First-principles data

According to rev-vdW-DF2, the reaction Al(N(CH3)2)2I* → Al(N(CH3)2)2* + I* on Al/Cu-terminated θ-CuAl2(101) has a TS Al···I distance (bond cleavage) of 3.50 Å, a magnitude of the imaginary frequency at the transition state in the rigid-slab approximation of 38 cm-1, a q_ads(TS), net Bader charge of -0.65 e and a zero-point energy correction to the forward activation energy of -0.03 eV.
According to rev-vdW-DF2, the reaction Al(acac)I* → Al(acac)* + I* on Al-terminated NiAl(100) (acac: acetylacetonate) (remark: close to its periodic image, so may depend on the cell's size) has a TS Al···I distance (bond cleavage) of 3.29 Å, a magnitude of the imaginary frequency at the transition state in the rigid-slab approximation of 22 cm-1, a q_ads(TS), net Bader charge of -2.30 e and a zero-point energy correction to the forward activation energy of 0.02 eV.